Computed values

PET-OMat-S (machine-learned potential) gives zinc silicon diphosphide (No. 160) an atomic volume of 20 Å³ per atom.